Simulation summary

formula & space group & experiment & method & remark & result \\
\hline
V$_2$BiSmO$_8$ & I$\bar{4}$m2 & - & r2SCAN meta-GGA & 4f moments left out & total magnetic moment per atom 0.0 Bohr magnetons per atom \\
Al$_3$Zr$_2$ & Fdd2 & - & r2SCAN meta-GGA & - & atomic volume 19 Å³/atom \\
CdI2-type IrTe$_2$ & - & - & DFT (PBE) & - & total magnetic moment per atom 0.0 Bohr magnetons per atom \\
Pd$_2$LaSi$_2$ & I4/mmm & - & r2SCAN meta-GGA & - & atomic volume 18 Å³/atom \\
MoO$_3$ & I4mm & MoO3 (Pnma): electronic permittivity 5.7 & r2SCAN meta-GGA & - & high-frequency dielectric constant ε$_∞$ (r2SCAN) 5.68 \\
Pt$_2$SbTe & P$\bar{6}$m2 & - & r²SCAN+rVV10, from the optical spectrum & - & free-carrier plasma frequency ω$_p$ 6.20 eV \\
CrBaSe$_2$ & Cmcm & - & r²SCAN, averaged at 300 K & - & average hole effective mass 2.56 m₀ \\
Bi$_3$Ba & Pm$\bar{3}$m & - & PBEsol, quasi-harmonic to first order & - & PBEsol coefficient of linear thermal expansion (CLTE) at room temperature, averaged over the three axes 30.6 ppm/K; thermodynamic Gruneisen parameter γ$_{th}$ from PBEsol at room temperature 3.20 \\
Rb$_2$CsOBr & P4/mmm & - & r²SCAN+rVV10 & - & total magnetic moment per atom 0.0 Bohr magnetons per atom \\
AgLiTe$_2$ & Pnma & - & r²SCAN+rVV10 with independent particles and HSE06's gap, where absorption reaches 1 per μm & - & threshold energy hν for an absorption coefficient of 1 per micron 1.52 eV \\
LiBH$_4$ & I$\bar{4}$ & - & r2SCAN meta-GGA & - & total magnetic moment per atom 0.0 Bohr magnetons per atom \\
Cu$_3$K$_3$Sb$_2$ & I$\bar{4}$3m & - & r²SCAN+rVV10 & - & ρ 4.04 g cm⁻³; decomposition energy ΔE$_d$ (compound minus competing phases) 231 meV per atom; cohesive energy 2.72 eV atom⁻¹ \\
ZrHg$_3$Te$_2$Br$_6$ & P2$_1$/c & - & r²SCAN+rVV10 with independent particles and HSE06's gap & - & α at λ = 589 nm 0.00 per μm \\
AlO$_4$N & P2$_1$/m & - & r²SCAN+rVV10 & - & E$_f$ -1.5 eV atom⁻¹ \\
Nb$_2$TaO$_3$ & P$\bar{6}$2m & - & r2SCAN meta-GGA & - & total magnetic moment per atom 0.0 Bohr magnetons per atom \\
GaGe$_3$HTe$_4$ & P3m1 & - & HSE06 with spin-orbit coupling & - & single-axis share of the spin texture at the conduction band minimum in HSE06 96 %; HSE06 spin-splitting energy ΔE at the CBM 12 meV; E$_g$ (HSE06+SOC) 0.07 eV; HSE06 spin-splitting energy ΔE at the VBM 343 meV; α$_R$ (CBM, HSE06) 0.61 eV Å; overall uniaxial spin fraction at the conduction band minimum in HSE06 69 % \\